DFT results

Ti5Si3 in P63/mcm, interstitial N next to a vacancy of Ti, vacancy on the 4d Ti site / LAK + defect scattering theory (remark: not checked against measurements; only the initial slope, as a whole at.% may add far less; only metastable, as the same atoms are lower as a pair) / orientationally averaged specific residual resistivity (dilute limit) 113 μΩ cm per at.%
amorphous In-Ga-O with In:Ga = 1:2, O atom (bonded to 1 In and 2 Ga; 2.04 Å from the defect) at interstitial H (charge +1; as a hydroxyl; nearest metals Ga at 2.4 Å, In at 2.6 Å, In at 2.7 Å, In at 3.0 Å and Ga at 3.1 Å) / LAK on r2SCAN geometries (remark: such values missed their lab check; a learned potential made the glass) / ¹⁷O QCC (C_Q) 4.34 MHz